- pristine tungsten (110) substrate, C atom (bonded to H and 2 C, and to 2 W of the surface; one of 3 alike) of intact adsorbed HfCp(NMe2)3, surface coverage 0.88 nm⁻²: r²SCAN+rVV10 (remark: partly dissociated, with a bond stretched by over 18%) bond length C-H 1.09 Å, shortest bond length C-C 1.49 Å, longest bond length C-C 1.51 Å, shortest bond length C-W (to the surface) 2.34 Å, longest bond length C-W (to the surface) 2.47 Å, height above the adsorbate-free surface's top heavy atom 2.0 Å
- dried amorphous SiO2, with strained, exposed Si and 1.4 free OH per nm², C atom (bonded to H and 2 C; one of 5 alike) of intact adsorbed SiPh(OMe)3, coverage 0.69 per nm²: r²SCAN+rVV10 (remark: one small patch, and a learned potential made the glass; the surface is metastable, as it has a lower form; at best metastable, as a reacted form is lower) bond length C-H 1.08 Å, bond length C-C 1.39 Å, height above the adsorbate-free surface's top heavy atom 3.4 Å
- p(2×2) asymmetric-dimer phase of clean Si₀.₅Ge₀.₅(100), C atom (in C9H17HfN2; bonded to H, 2 C and Hf; one of 5 alike) of reacted HfCp(NMe2)3 (split into C9H17HfN2 (on Ge) and C2H6N (on Si)), surface coverage 0.82 nm⁻²: r²SCAN+rVV10 (remark: one random arrangement of the alloy; other products may be lower) bond length C-H 1.08 Å, shortest bond length C-C 1.41 Å, longest bond length C-C 1.42 Å, bond length C-Hf 2.48 Å, height above the adsorbate-free surface's top heavy atom 1.7 Å
- distorted, bare (100) slab of cubic TaN, C atom (bonded to H and 2 C; one of 2 alike) of intact adsorbed CoCp2, surface coverage 0.65 nm⁻²: r²SCAN+rVV10 (remark: the thin slab distorts; the surface is metastable, as it has a lower form; partly dissociated, with a bond stretched by over 18%) bond length C-H 1.08 Å, shortest bond length C-C 1.39 Å, longest bond length C-C 1.44 Å, height above the adsorbate-free surface's top heavy atom 2.7 Å
- pristine iridium (111) substrate, C atom (in C7H9Ru; bonded to H, 2 C and Ru; one of 4 alike) of the adsorbed product of the step Ru(EtCp)2 → Ru(EtCp)* + EtCp*, surface coverage 0.98 nm⁻²: r²SCAN+rVV10 (remark: the product may have lower forms) bond length C-H 1.08 Å, shortest bond length C-C 1.43 Å, longest bond length C-C 1.44 Å, bond length C-Ru 2.19 Å, height above the adsorbate-free surface's top heavy atom 3.7 Å
- clean NiSi(010) surface (indexed in Pnma with b as the shortest axis), C atom (in C3H9Si; bonded to 3 H and Si; one of 3 alike) of reacted SiMe3(NHSiMe3) (split into C3H9Si (on Si) and C3H10NSi (on Si)), surface coverage 0.44 nm⁻²: r²SCAN+rVV10 (remark: the thin slab distorts; the surface is metastable, as it has a lower form; other products may be lower) bond length C-H 1.09 Å, bond length C-Si 1.88 Å, height above the adsorbate-free surface's top heavy atom 3.4 Å
- GaN(0001), with OH on three in four of the top Ga atoms and H2O on the rest, C atom (in C6H8N, which has no bond to the surface; bonded to H and 2 C; one of 5 alike) of reacted aniline (turned into C6H8N (with H from the slab, with no bond to the surface)), coverage 0.95 per nm²: r²SCAN+rVV10 (remark: the slab has an unscreened polarization field; the surface is metastable, as it has a lower form; other products may be lower) bond length C-H 1.08 Å, bond length C-C 1.39 Å, height above the adsorbate-free surface's top heavy atom 4.4 Å
- dimerized Si(100) (2×1) fully covered by OH/H pairs, one per dimer, with the OH groups in line along one side of the row, C atom (in C10H10Ni; bonded to H and 2 C, and to Si of the surface; one of 2 alike) of reacted NiCp2 (inserted into a surface Si-Si bond), surface coverage 0.85 nm⁻²: r²SCAN+rVV10 (remark: the surface is metastable, as it has a lower form; other products may be lower) bond length C-H 1.10 Å, shortest bond length C-C 1.52 Å, longest bond length C-C 1.56 Å, bond length C-Si (to the surface) 1.91 Å, height above the adsorbate-free surface's top heavy atom 0.1 Å
- non-crystalline Ta₂O₅ carrying 4.7 OH per nm² of surface, C atom (in C6H17HfN2O; bonded to 3 H and C; one of 2 alike) of the adsorbed product of the step O-Hf(NEtMe)3* + H2O → O-Hf(NEtMe)2(OH)* + HNEtMe (earlier: Hf(NEtMe)4 binds at O-H and loses NEtMe as HNEtMe), surface coverage 0.79 nm⁻²: r²SCAN+rVV10 (remark: one small patch, and a learned potential made the glass; the surface is metastable, as it has a lower form; the product may have lower forms) bond length C-H 1.09 Å, bond length C-C 1.53 Å, height above the adsorbate-free surface's top heavy atom 1.2 Å
- dimerized Ge(100) (2×1) fully covered by OH/H pairs, one per dimer, with the OH groups in line along one side of the row, C atom (in CH3; bonded to 3 H, and to Ge of the surface) of reacted InMe3 (split into C2H6In (on O) and CH3 (on Ge)), surface coverage 0.78 nm⁻²: r²SCAN+rVV10 (remark: other products may be lower) bond length C-H 1.09 Å, bond length C-Ge (to the surface) 1.97 Å, height above the adsorbate-free surface's top heavy atom 0.3 Å
- hydroxylated α-Al₂O₃(0001) termination with 15.3 μ-OH/nm², C atom (bonded to 3 H and C; one of 5 alike) of intact adsorbed Nb(OEt)5, surface coverage 0.73 nm⁻²: r²SCAN+rVV10 bond length C-H 1.09 Å, bond length C-C 1.52 Å, height above the adsorbate-free surface's top heavy atom 3.3 Å
- (0001) face of wurtzite-structure ZnO after hydroxylation, carrying 5.6 OH bridges per nm², C atom (bonded to H, N and C; one of 2 alike) of intact adsorbed pyridine, surface coverage 0.92 nm⁻²: r²SCAN+rVV10 (remark: the slab has an unscreened polarization field; a bond of the surface opens) bond length C-H 1.09 Å, bond length C-N 1.34 Å, bond length C-C 1.39 Å, height above the adsorbate-free surface's top heavy atom 1.4 Å